LDA predicts that the (010) surface of Ga3Al2P4Sb (space group Cm) (5.9 Å film) has a VBM depth below vacuum of 5.48 eV.